Simulation summary

| Compound | Symmetry | System | Functional | Remark | Electron effective mass m* [mₑ] | experimental value |
|---|---|---|---|---|---|---|
| monoclinic C2H4N2Se2 | No. 14 | at 2 GPa | r2SCAN+D3(BJ) | doubtful | 1.38 | - |
| tetragonal EuFCl | No. 129 | +2% uniaxial strain along [001] | DFT-r2SCAN | - | 0.71 | - |
| Mg2SnGe2O8 | C2/m | - | DFT-HSE06 | - | 0.33 | - |
| orthorhombic ordered Si1.5Ge0.5C | No. 36 | -0.5% uniaxial strain along [100] | DFT-HSE06 | - | 0.29 | - |
| triclinic MgCdCoAs2O8 | No. 1 | +1.6% biaxial strain in the (001) plane | DFT-PBEsol | doubtful | 7.29 | - |
| beta-cristobalite SiO2 | I-42d | +6.75% shear strain between [100] and [001] | DFT-PBEsol | - | 0.55 | SiO2 (amorphous): electron mass = 0.5 m_e (film, tunnelling effective mass, thermally grown thin oxide, Fowler-Nordheim tunnelling) |
| rhombohedral Pb3CdS2Se2 | No. 160 | - | r2SCAN+rVV10 | doubtful | 0.18 | - |
| orthorhombic CO2 | No. 60 | - | r2SCAN+D3(BJ) | - | 0.71 | - |
| monoclinic In2O3 | No. 12 | - | DFT-r2SCAN | - | 0.16 | In2O3 (cubic, Ia-3): electron mass = 0.3 m_e |
| BaGa2Se4 | Cccm | +0.75% biaxial strain in the (010) plane | DFT (LDA) | - | 0.38 | - |
| β-PbO | No. 57 | +3.6% biaxial strain in the (100) plane, other dimensions held | r2SCAN+rVV10 | - | 0.37 | - |
| orthorhombic BeSiN2 | No. 33 | -1.5% biaxial strain in the (010) plane | DFT-HSE06 | - | 0.45 | - |